Within DFT-PBEsol, rhombohedral Zn4HgS2Te3 (space group R3m) (-0.5% (0001) biaxial strain) is found to have a V/N of 25.4 Å³/atom.